First-principles data

1. AlSnSe (R-3m), electrons: r2SCAN+SOC (remark: The undoped crystal's own electrons and holes change the coefficient by 10 μV/K or more up to 10²¹ per cm³ at 300 K, up to 10²¹ at 600 K and up to 10²¹ at 900 K, and the second set's often at heavier doping and lower temperature too. Those values, of which some even have their sign reversed, hang on the overlap, and on giving electrons and holes the same relaxation time. r2SCAN can close a real gap. HSE06 gives these bands no gap) Seebeck coefficient at 900 K (doping 1e+18 per cm³) -36 μV/K, Seebeck coefficient at 900 K (doping 1e+19 per cm³) -37 μV/K, Seebeck coefficient at 900 K (doping 1e+20 per cm³) -41 μV/K, Seebeck coefficient at 900 K (doping 1e+21 per cm³) -65 μV/K
2. okayamalite (Ca₂SiB₂O₇): DFT-HSE06 electronic permittivity 2.91, refractive index 1.70, birefringence 0.007, reflectance below the gap 0.068, electronic polarisability 11.2 Å³ per formula unit